Within HSE06 hybrid DFT, Cu2ZnIn2Se4S (space group Cm) is found to have a formation energy from the elements of -0.65 eV/atom.
Hf3SeS2 (space group Cmcm) was studied in PET-MAD-S 1.6 (machine-learned potential), where its formation energy from the elements equals -1.43 eV/atom.
Within r2SCAN meta-GGA, YTlSSe (space group P-6m2) is found to have a formation energy from the elements of -1.69 eV/atom.
Within DFT-LDA, AuPt2Zn (space group P4/mmm) (remark: doubtful: it includes the strain energy of another functional's geometry) is found to have a formation energy from the elements of -0.23 eV/atom.
LaPt2Al3 (space group P6/mmm) was studied in r2SCAN+SOC, where its formation energy from the elements equals -1.03 eV/atom.
Within MS2, AuIn (space group P63/mmc) (remark: doubtful: it includes the strain energy of another functional's geometry) is found to have a formation energy from the elements of -0.25 eV/atom. When AuIn (phase not stated) is measured, the formation enthalpy is -10.8 kcal/mol (298.15 K).
Within PET-OMAD-S+D3(BJ) (machine-learned potential), Rb2HSeI (space group P2_1/m) (remark: doubtful: it relaxed to a cell whose proportions differ from the given one's by over 8%) is found to have a formation energy from the elements of -1.14 eV/atom.
K2Li2Cd2Se3S (space group C2) was studied in DFT (PBEsol), where its formation energy from the elements equals -1.02 eV/atom.
Within DFT-LDA, TaNiGa (space group I4mm) is found to have a formation energy from the elements of -0.34 eV/atom.
In3AlP3As (space group Amm2) was studied in r2SCAN meta-GGA, where its formation energy from the elements equals -0.45 eV/atom.
Within AM05, TiIr (space group Cmmm) is found to have a formation energy from the elements of -0.85 eV/atom.
Hf2SnSSe5 (space group P3m1) was studied in MS2 (remark: doubtful: it includes the strain energy of another functional's geometry), where its formation energy from the elements equals -1.10 eV/atom.
NiAgIn4 (space group P4/mmm) was studied in DFT-LDA (remark: doubtful: it includes the strain energy of another functional's geometry), where its formation energy from the elements equals -0.10 eV/atom.
Within r2SCAN meta-GGA, B5N3As2 (space group Imm2) is found to have a formation energy from the elements of -0.27 eV/atom.
Within vdW-DF3-opt1, LiGeP (space group P3m1) is found to have a formation energy from the elements of -0.32 eV/atom.
Within HSE06 hybrid DFT, LuScTe (space group P4/nmm) (remark: doubtful: it includes the strain energy of another functional's geometry) is found to have a formation energy from the elements of -0.87 eV/atom.
Sn5C3Si2 (space group Cm) was studied in optB86b-vdW (remark: doubtful: it includes the strain energy of another functional's geometry), where its formation energy from the elements equals 0.62 eV/atom.
Within rVV10, CuSiSO2 (space group Pmc21) is found to have a formation energy from the elements of -1.43 eV/atom.
Pd7Co (space group Fm-3m) was studied in HSE06 hybrid DFT, where its formation energy from the elements equals -0.21 eV/atom.
Sr2Ca4TeS5 (space group C2) was studied in PET-MAD-S 1.6 (machine-learned potential), where its formation energy from the elements equals -2.37 eV/atom.
Within HSE06 hybrid DFT, ScNb2Al4 (space group I4/mmm) is found to have a formation energy from the elements of -0.48 eV/atom.
Within PET-MAD-S 1.6 (machine-learned potential), Hf2ZrSe6 (space group Cm) is found to have a formation energy from the elements of -1.48 eV/atom.
Within DFT (PBEsol), Y3Sc3CuSi2 (space group P-62m) is found to have a formation energy from the elements of -0.49 eV/atom.
Ga7NP3Bi3 (space group R3m) was studied in r2SCAN meta-GGA, where its formation energy from the elements equals -0.03 eV/atom.